Sc$_\text{i}^{×}$ in YScN$_2$ (P4/mmm) (32-atom simulation cell, with respect to the elemental phases) was studied in SevenNet-l3i5 (machine-learned potential), where its formation energy equals 4.3 eV.